1. LiEuO$_{2}$ (P2$_{1}$/c): r2SCAN net magnetic moment μ 1.50 Bohr magnetons per atom
2. LaAgO$_{2}$ (Pnma): r²SCANh net magnetic moment μ 0.00 Bohr magnetons per atom
3. AgVSiO$_{5}$ (Imm2): r²SCAN+U net magnetic moment μ 0.00 Bohr magnetons per atom
4. LuAuSn (P6$_{3}$mc): r2SCAN net magnetic moment μ 0.00 Bohr magnetons per atom
5. Li$_{2}$ZrBr$_{4}$Cl$_{2}$ (Cc): r2SCAN net magnetic moment μ 0.00 Bohr magnetons per atom
6. Rb4ScCr2F12 (Imma): r²SCAN+U net magnetic moment μ 0.00 Bohr magnetons per atom
7. KLaH$_{3}$ (P4/nmm): PBE net magnetic moment μ 0.00 Bohr magnetons per atom
8. CeWFeB6 (Imm2): r2SCAN net magnetic moment μ 0.00 Bohr magnetons per atom
9. Zr$_{2}$TiO$_{3}$ (P-62m): PBE net magnetic moment μ 0.00 Bohr magnetons per atom
10. Mg2VReO6 (R3): r2SCAN net magnetic moment μ 0.00 Bohr magnetons per atom
11. BaCdCo$_{2}$O$_{5}$ (P4/mmm): r²SCAN+U+rVV10 net magnetic moment μ 0.00 Bohr magnetons per atom
12. RbScSiO$_{4}$ (I-4): r2SCAN net magnetic moment μ 0.00 Bohr magnetons per atom
13. Zr$_{2}$BBr$_{2}$ (R-3m): r²SCAN+rVV10 net magnetic moment μ 0.00 Bohr magnetons per atom
14. Ba2LuBiO6 (C2/m): PBE net magnetic moment μ 0.00 Bohr magnetons per atom
15. TaOs$_{3}$C (Pm-3m): r2SCAN net magnetic moment μ 0.00 Bohr magnetons per atom
16. BeBrF (P2$_{1}$2$_{1}$2$_{1}$): HSE06 net magnetic moment μ 0.00 Bohr magnetons per atom
17. sodium beryllate (Ibam): HSE06 net magnetic moment μ 0.00 Bohr magnetons per atom
18. SrPbKr$_{2}$F$_{6}$ (Fm-3m): r2SCAN net magnetic moment μ 0.00 Bohr magnetons per atom
19. GdPtSb (P6$_{3}$mc): r2SCAN net magnetic moment μ 2.34 Bohr magnetons per atom
20. Rb$_{2}$MnCl$_{6}$ (Fm-3m): r²SCAN+U net magnetic moment μ 0.00 Bohr magnetons per atom
21. trirutile nickel(II) antimonate: r²SCAN+rVV10 net magnetic moment μ 0.22 Bohr magnetons per atom
22. MgBeGe (P4/nmm): r2SCAN net magnetic moment μ 0.00 Bohr magnetons per atom
23. Cs$_{2}$RbHgF$_{5}$ (Pmm2): r2SCAN net magnetic moment μ 0.00 Bohr magnetons per atom
24. BaSr3S4 (Pm-3m): r²SCANh net magnetic moment μ 0.00 Bohr magnetons per atom